First-principles data

Si(100)-(2×1), with one H on each dimer atom, etch step (*Si)2SiBr2 + HBr(g) → (*Si)SiBr3 + *SiH (HBr breaking the Si-Si back bond; once the site has reacted with 1 HBr), 1.18 nm² cell by r2SCAN+rVV10 -> ZPE correction to E$_a$ (adsorbed state → TS) -0.03 eV, ZPE(TS) − ZPE(separated reactants) -0.01 eV, ZPE(adsorbed reactant state) − ZPE(separated reactants) 0.02 eV, ZPE correction to the reaction energy (separated reactants → product) 0.07 eV
a-InGaZnO$_4$ (low density, 5.24 g/cc), In atom (bonded to 6 O; 3.47 Å from the defect) at an O vacancy holding one H (charge +1; as H on metal; the missing O was bonded to 1 Ga and 2 Zn; nearest metals Ga at 1.9 Å, Zn at 2.1 Å, Zn at 2.2 Å, Zn at 3.0 Å and Ga at 3.0 Å) by LAK on r2SCAN geometries (remark: such values missed their lab check, which had only other elements; a learned potential made the glass; includes a lasting rearrangement of the glass) -> ¹¹⁵In nuclear quadrupole coupling constant (C_Q) 297 MHz